compound; space group; functional; remark; relative energy vs. the Pnma polymorph [meV/atom]
CaCl2-type VO2; -; PW91; doubtful: it includes the strain energy of another functional's geometry; 28.44
PtSi; #186; PET-MAD-S 1.6 (machine-learned potential); doubtful: it relaxed to a cell whose proportions differ from the given one's by over 8%; 310.7
MnAs; #216; DFT (PBE); doubtful: it includes the strain energy of another functional's geometry; 456.2
GeS; #216; rev-vdW-DF2; -; 366.9
Ni2In-type CaH2; -; DFT (PBE); -; 56.36
hexagonal BaI2; -; PBE+D3; doubtful: it includes the strain energy of another functional's geometry; 5.80
NiGe; #216; SevenNet-l3i5 (machine-learned potential); -; 564.7